* H interstitial in amorphous In-Ga-O (In:Ga = 3:1), 180-atom sample no. 3, Fermi level at the conduction band minimum, against ½H2: r²SCAN (remark: a learned potential made the glass; not checked against measurements) defect formation energy at the lowest-energy site, q = +1 -1.49 eV, minimum formation energy across sites in the -1 charge state, excluding non-hydride configurations at -1 1.35 eV
* gaseous SiH3(OMe), name: methoxysilane: ωB97X-D3(BJ) zero-point vibrational energy 1.843 eV
* c-Si, substitutional In adjacent to substitutional Zn (In_Si–Zn_Si), charge 0, spin 1/2, about Cs symmetry, nucleus: Si with 4 Si at 2.35 to 2.36 Å, 3.78 Å from the atom with the most spin, mean of 2 alike: DD-PBE0 on HSE06 geometries (remark: the cell is far too small for this state; the isotropic part lacks core polarization) isotropic hyperfine interaction with the ²⁹Si nucleus -2.45 MHz, ²⁹Si anisotropic hyperfine parameter b (with A∥ = a + 2b) -1.93 MHz
* reaction MoCp(CO)(NO)* → MoCp(NO)* + CO* on Mo(110): harmonic transition-state theory on optB88-vdW//rev-vdW-DF2 (remark: the same calculation in rev-vdW-DF2 missed its lab check on barriers) log10 k_fwd (s⁻¹) at 200 °C 4.1, log10 k_fwd (s⁻¹) at 300 °C 5.8, log10 k_fwd (s⁻¹) at 400 °C 6.9, common logarithm of the rate constant of the back reaction in s⁻¹ per site, at 300 °C and unit coverages 11.9
* dissociation step *SiF(CH3)2 → *SiFCH3 + *CH3 on the (0001) facet of Ru: rev-vdW-DF2 (remark: not checked against measurements) reaction energy with each species adsorbed separately -0.47 eV
* C2H4* → CH2CH* + H* on the Si-terminated Mo3Si(110) surface: harmonic transition-state theory on r2SCAN+rVV10//rev-vdW-DF2 (remark: the same calculation in rev-vdW-DF2 missed its lab check on barriers) log10 k_fwd (s⁻¹) at 200 °C 6.1, log10 k_fwd (s⁻¹) at 300 °C 7.2, log10 k_fwd (s⁻¹) at 400 °C 8.0, common logarithm of the rate constant of the back reaction in s⁻¹ per site, at 300 °C and unit coverages 8.1, log10 of the reaction probability per gas-surface collision at 300 °C -2.1
* T-phase (P42/nmc) Hf0.5Zr0.5O2 (100) film with 12 layers of metal ions and vacuum on both sides, indexed on a 3.6 × 3.6 × 5.2 Å cell, Hf and Zr in alternate planes, bare: LDA on r2SCAN+rVV10 geometries (remark: not checked against measurements; it may have no barrier to the lower form; only metastable) surface energy per unit area (mean of both faces) 1.7 J/m^2, energy difference E − E_m (m: bulk monoclinic P21/c phase) 411.3 meV per cation, magnitude of the vacuum-level offset between the two faces 0.78 eV
* rutile GeO2 (space group P42/mnm), Al on Ge's site, in its lowest form at each charge: HSEsol (remark: not checked against measurements) defect relaxation volume in charge state -1 at E_F = E_VBM 0.0 Å3, charge-state -1 relaxation volume, Fermi level pinned to the conduction band edge -8.3 Å3, dE_f/dε_∥ ((001) biaxial strain, tension positive, charge state -1, E_F = E_VBM) -8 meV/%, strain sensitivity of the charged-state formation energy at the VBM, q = -1, uniaxial tensile stress along [100], signed per unit tensile strain -2 meV/%
* MoSi2 (space group I4/mmm), interstitial F (F_i): r²SCAN ΔV_rel, 225-site supercell 17.3 Å3, d_min(defect–Si) 1.57 Å, net atomic charge of the F defect atom from Bader analysis -0.98 e
* one Rh atom on free-standing monolayer 1H-WS2 with O in place of one S of the upper face, where it lands from above, in a periodic sheet of 81 atoms: r2SCAN+rVV10 HOMO level, with the atom-side vacuum level as zero -5.01 eV, absolute LUMO level on the vacuum scale, atom side -4.36 eV
* amorphous InGaZnO4, Zn atom (neighbours O at 1.98, 2.00, 2.03, 2.10 and 2.40 Å; nearest metal Ga at 2.88 Å; 4.21 Å from the defect) at an O vacancy holding two H (charge +1; as two H on metals; the missing O was bonded to 2 In, 1 Ga and 1 Zn; nearest metals In at 2.1 Å, Zn at 2.2 Å, Ga at 2.3 Å, In at 2.7 Å and Zn at 3.1 Å): HSE06 on r2SCAN geometries (remark: a learned potential made the glass; the structure isn't a minimum in HSE06; this form is never the stable one in HSE06) spin-up minus spin-down s-electron count in the atomic PAW sphere 0.003 electrons, atomic p spin population (PAW sphere) 0.005 electrons, on-site d spin population (PAW sphere) 0.005 electrons
* a-TiO2 with an OH site density of 4.1 sites/nm², reaction C6H6N* + H* → aniline at a full inhibitor layer of aniline (bound by aniline + OH* → C6H6N* + H2O; 2.7 per nm²), 1.46 nm² cell: transition-state theory on optB88-vdW//r2SCAN+rVV10 (remark: r2SCAN+rVV10 missed its lab check on layers' densities and losses; one patch of a glass that a learned potential made; the loss may only thin the layer) base-10 logarithm of the per-site net rate in s⁻¹ at 150 °C, assuming no competing reactions 2.2, base-10 logarithm of the per-site net rate in s⁻¹ at 250 °C, assuming no competing reactions 5.2, base-10 logarithm of the per-site net rate in s⁻¹ at 350 °C, assuming no competing reactions 7.3, base-10 logarithm of the per-site net rate in s⁻¹ at 450 °C, assuming no competing reactions 8.7
* amorphous In-Zn mixed oxide with a molar In-to-Zn ratio of 1:1, O atom (bonded to 4 In at 2.11 to 2.46 Å), defect-free, quenched sample 3: LAK on r2SCAN geometries (remark: such values missed their lab check; a learned potential made the glass) ¹⁷O quadrupolar coupling constant C_Q 2.51 MHz
* zinc blende AlN doped with 8.33% Lu on the cation sites, stress-free, one quasi-random Al44Lu4N48 cell: LDA (remark: not checked against measurements) a-axis lattice parameter 4.400 Å
* bare GaSb(110) surface, surface Sb atom (bonded to 3 Ga; level with the surface's top heavy atom; one of 6 alike): PBEsol ΔSCF on r2SCAN+rVV10 geometries (remark: the substrate's Sb line converged slowly; less sure, as electrons probably drifted into a level that the hole pulls down) antimony 3d5/2 core-electron binding energy shift (ΔCEBE) from the same level in the substrate -0.27 eV
* Cu(111) with an adatom, reaction Cu* + Hacac(g) → Cu(acac)* + 0.5 H2(g) at the added Cu atom (originally bonded to 3 Cu), 1.37 nm² cell: RPBE//r2SCAN+rVV10 (remark: not checked against measurements) reaction energy of the ligand uptake step 0.03 eV